According to transition-state theory on rev-vdW-DF2//r²SCAN+rVV10 (no better than guessing on published processes), the initial uptake of bis(cyclopentadienyl)ruthenium after the inhibitor 3-hexyne (100 Pa; a full layer wherever it stays) on bare Cu(111) versus methylated amorphous SiO2 (a model of SiOCH), with 2.8 Si-CH3 and 1.4 OH per nm² (precursor partial pressure 10 Pa) (remark: this method missed its lab check on sticking probabilities; first steps on ideal surfaces, not a film's selectivity; one patch of a glass that a learned potential made; the slab may have a lower form; this approach missed its lab check on selectivity; uptake on Cu(111) is rough; uptake on SiOCH may be too low) has a log10 uptake rate on Cu(111) minus log10 uptake rate on SiOCH at 150 °C of 14.1, a log10 uptake rate on Cu(111) minus log10 uptake rate on SiOCH at 250 °C of -0.2 and a log10 uptake rate on Cu(111) minus log10 uptake rate on SiOCH at 350 °C of 8.5.